Calculated properties

According to DFT-HSE06, the (110) surface of Hf4MoPd (P4/mmm) (11.7 Å film) has a work function of 4.20 eV. According to DFT-r2SCAN, Zn at the Ga position (site 1 of 6) in Ga₆InP₇ (R3m) (substitution level 1/18) has a calculated gap between filled and empty levels of 0.000 eV. According to DFT-PBEsol, Nb₆Ta₂Ti (001) (C2/m) (t_film = 5.0 Å) has a work function of 3.81 eV. According to DFT-r2SCAN, Ag at the Mg position in ordered Mg₀.₂₅Cd₀.₇₅Po (I-42m) (substitution level 1/4) has a calculated gap between filled and empty levels of 0.000 eV and a calculated widest gap near the Fermi level of 0.211 eV. According to DFT-r2SCAN, Ca at the Pt position (site 1 of 3) in PtS (P4₂/m) (substitution level 1/16) has a substitution energy of -1.88 eV. According to r2SCAN+rVV10, Bi2SSe2 (R3m) has a calculated smallest direct gap of 0.854 eV. According to DFT-PBEsol, a neutral O vacancy (site 1 of 2) in Rb2PdPtO4 (Pm) (32-atom cell) (remark: doubtful: it relaxed to a cell whose proportions differ from the given one's by over 8%) has a density of states within about 0.4 eV of the Fermi level of 0.723 states/eV per atom. According to DFT-PBEsol, a neutral H interstitial defect in Ag₂CaF₈Ir (P2/m) (36-atom simulation cell) has a density of states within about 0.4 eV of the Fermi level of 0.467 states/eV per atom, a spin polarisation near the Fermi level of -37.11 %, a net spin moment of the cell of 3.043 μB and a largest spin moment on one atom of 0.582 μB. According to SG4, Pb at the Sc position in CrB-type ScSi (substitution level 1/14) (remark: doubtful: it includes the strain energy of another functional's geometry) has a substitution energy of 3.43 eV. At the DFT-HSE06 level, F₈OW₂ (C2/m) shows a calculated widest gap near the Fermi level of 5.069 eV and a calculated gap between filled and empty levels of 1.066 eV. In experiments on HfO2 (phase not stated), the band gap is 6.0 eV (gate oxide). At the DFT-HSE06 level, HfO₂ (Pmn2₁) shows a calculated band gap of 5.45 eV. According to DFT-HSE06, Ge at the Si position in Ba₅Ga₅Si (P-6m2) (substitution level 1/4) has a substitution energy of -0.59 eV.